{"formula": "In-Ga-Zn oxide (amorphous, 2:1:2 metal atomic ratio)", "case": "Ga atom (neighbours O at 1.84, 1.85 and 1.86 Å; H at 1.62 Å; nearest metal Zn at 2.95 Å; 1.62 Å from the defect) at an O vacancy holding one H (charge +1; as H on metal; the missing O was bonded to 1 In, 1 Ga and 1 Zn; nearest metals Ga at 1.9 Å, Zn at 2.2 Å, Zn at 2.7 Å, In at 3.0 Å and Ga at 3.7 Å)", "xc": "HSE06 on r²SCAN geometries", "remark": "such values missed their lab check; a learned potential made the glass", "quadrupole coupling C_Q of ⁷¹Ga [MHz]": -11.0, "field-gradient asymmetry η": 0.60}
{"formula": "a-In-Ga-O (cation ratio In:Ga = 1:5)", "case": "Ga atom (bonded to 5 O; to 6 O without the defect; 1.96 Å from the defect) at an O vacancy (charge 0; the missing O was bonded to 3 Ga; nearest metals Ga at 1.5 Å, Ga at 2.0 Å, Ga at 2.1 Å, In at 3.5 Å and Ga at 3.7 Å)", "xc": "r2SCAN", "remark": "such values missed their lab check; a learned potential made the glass", "quadrupole coupling C_Q of ⁷¹Ga [MHz]": 11.8, "field-gradient asymmetry η": 0.32}